Computed values

GaAl2N3 in Cc, (010) surface, 4.7 Å film / HSE / average distance from each atom to its closest neighbor 1.824 Å / film thickness (nucleus to nucleus) 3.090 Å / smallest interatomic separation 1.783 Å
NiGe in P4/nmm, (001) surface, 9.6 Å film / r²SCAN / average distance from each atom to its closest neighbor 2.343 Å / film thickness (nucleus to nucleus) 8.013 Å / smallest interatomic separation 2.301 Å
NbPd8, film with its surfaces parallel to the (100) planes, approx. thickness: 8 Å, orientation: {110} (parent cubic basis), substitution: Pt for outermost Pd / GGA-PBEsol / average distance from each atom to its closest neighbor 2.674 Å / thickness between the outermost atoms 6.783 Å / substituent–host nearest-neighbor distance in the film 2.653 Å
RhCo2NiAl4 in R-3m, (10-10) face, film 4.7 angstroms in thickness / GGA-PBEsol (remark: doubtful) / average distance from each atom to its closest neighbor 2.412 Å / film thickness (nucleus to nucleus) 3.558 Å / smallest interatomic separation 2.356 Å
TaSbO5 in Pmc21 / GGA-PBEsol (remark: doubtful: the cells may differ in a second way, such as a distortion that only some of them made, so their differences needn't come from the stated change) / average distance from each atom to its closest neighbor 1.923 Å / cell parameter a 3.834 Å / unit-cell parameter b 3.865 Å / unit-cell parameter c 13.02 Å
WPt5Cu4 in P4/mmm, (110) face, film 5.9 angstroms in thickness / r²SCAN / average distance from each atom to its closest neighbor 2.611 Å / film thickness (nucleus to nucleus) 4.043 Å / smallest interatomic separation 2.579 Å
Sc3Pt2In in P4/mmm, (101) surface, 6.3 Å film / r²SCAN / average distance from each atom to its closest neighbor 2.704 Å / film thickness (nucleus to nucleus) 4.989 Å / smallest interatomic separation 2.562 Å
Mg2RhAu in P4/mmm, (110) face, film 6.9 angstroms in thickness / r²SCAN / average distance from each atom to its closest neighbor 2.687 Å / film thickness (nucleus to nucleus) 4.639 Å / smallest interatomic separation 2.595 Å
In2GaAlTe4 in I-42m, (100) face, film 8.3 angstroms in thickness / HSE / average distance from each atom to its closest neighbor 2.818 Å / film thickness (nucleus to nucleus) 7.127 Å / smallest interatomic separation 2.608 Å
Sc3ZnN in Cmcm, (110) face, film 12.5 angstroms in thickness / r²SCAN / average distance from each atom to its closest neighbor 2.296 Å / film thickness (nucleus to nucleus) 11.48 Å / smallest interatomic separation 2.050 Å
HfZrB4 in P6/mmm, (11-20) face, film 9.4 angstroms in thickness / r²SCAN / average distance from each atom to its closest neighbor 2.011 Å / film thickness (nucleus to nucleus) 8.061 Å / smallest interatomic separation 1.717 Å
Ga5P3As2 in C2, (100) face, film 17.5 angstroms in thickness / r²SCAN / average distance from each atom to its closest neighbor 2.396 Å / film thickness (nucleus to nucleus) 16.55 Å / smallest interatomic separation 2.337 Å